Crystal & Space group & observed & Functional & E_f [eV atom⁻¹] \\
\hline
FeF2 & P-3m1 & FeF2 (rutile, P42/mnm): formation enthalpy = -168 kcal/mol & r2SCAN+rVV10 & -2.3 \\
ClLi₇N₂ & No. 63 & - & r2SCAN meta-GGA & -0.8 \\
Ac₂AgHg & No. 225 & - & r2SCAN meta-GGA & -0.4 \\
Mn2NiGaSn & P-6m2 & - & r2SCAN meta-GGA & -0.2 \\